With PBE, we obtain for ordered Ga0.6Al0.4As0.2Sb0.8 (100) (space group Imm2) (thickness t = 8.6 Å) a valence band maximum below the vacuum level of 4.7 eV. Calculations on ScGaZnO4 (11-20) (space group R3m) (thickness t = 8.2 Å) with PBEsol yield a valence band maximum below the vacuum level of 5.9 eV.